Q: What does r²SCAN+rVV10 give for the polar Pca2₁ phase of Hf0.5Zr0.5O2 with 12.5 cat.% Ce (polar-phase (111) in-plane lattice, ε_∥ = 0%, this phase in its lowest-energy epitaxial orientation, single quasirandom Hf14Zr14Ce4O64 supercell)?
A: The V/N_cation is 34.54 Å^3 and the half the trace of the in-plane stress tensor (tensile positive) is 0.4 GPa.

Task: estimate the r²SCAN+rVV10 result for polar orthorhombic (Pca21) HfO2 with Ba on 3.12% of the cation sites and W on 3.12% of the cation sites (no applied stress, one quasirandom Hf30BaWO64 supercell, lowest-energy route found for polarity inversion of 32 f.u., path unconstrained).
Answer: cell volume per cation at the saddle point 33.77 Å^3 and theoretical band-gap energy (at the transition state) 3.25 eV

Task: estimate the r²SCAN+rVV10 result for antipolar orthorhombic (Pbca) Hf0.5Zr0.5O2 with Se on 6.25% of the anion sites (zero pressure, one Hf16Zr16O60Se4 SQS) (remark: the antipolar phase is strongly distorted).
Answer: V/N_cation 34.88 Å^3

Task: estimate the r²SCAN+rVV10 result for Hf0.5Zr0.5O2 (polar orthorhombic Pca2₁) doped with Lu on 6.25% of the cation sublattice and charge-balanced by vacancies on 1.56% of O sites (ε = -2% (biaxial), (001) film, Hf15Zr15Lu2O63 SQS supercell, uniform P reversal, oxygen moving across the cation planes via a Pbcm structure).
Answer: cell volume per cation at the saddle point 32.58 Å^3 and theoretical band-gap energy (at the transition state) 3.48 eV

Q: What does r²SCAN+rVV10 give for polar orthorhombic (Pca21) ZrO2 with Sr on 6.25% of the cation sites and Nb on 12.5% of the cation sites (no applied stress, one quasirandom Zr26Nb4Sr2O64 supercell, lowest-energy route found for polarity inversion of 32 f.u., path unconstrained)?
A: The cell volume per cation at the saddle point is 34.35 Å^3 and the theoretical band-gap energy (at the transition state) is 3.53 eV.

Task: estimate the r²SCAN+rVV10 result for antipolar orthorhombic (Pbca) HfO2 with La on 6.25% of the cation sites and compensating vacancies on 1.56% of the O sites (clamped to the polar phase's (111) plane at +2% biaxial strain, in its own lowest orientation, one quasi-random Hf30La2O63 cell).
Answer: V/N_cation 34.35 Å^3 and half the trace of the in-plane stress tensor (tensile positive) 6.0 GPa

Task: estimate the r²SCAN+rVV10 result for polar orthorhombic (Pca21) HfO2 with Gd on 6.25% of the cation sites and compensating vacancies on 1.56% of the O sites ((001) film at 0% biaxial strain, one quasi-random Hf30Gd2O63 cell, uniform polarization reversal with oxygen crossing the cation planes, through Pbcm) (remark: 4f levels left out).
Answer: cell volume per cation at the saddle point 32.90 Å^3 and theoretical band-gap energy (at the transition state) 3.84 eV

Task: estimate the r²SCAN+rVV10 result for layered hexagonal (held flat) BeO with Zn on 33.3% of the cation sites (stress-free, one quasi-random Be32Zn16O48 cell).
Answer: V/N_cation 17.95 Å^3 and c/a ratio 1.702